RbMnCoH5 in Imma was studied in r2SCAN, where its net magnetization equals 0.00 Bohr magnetons per atom.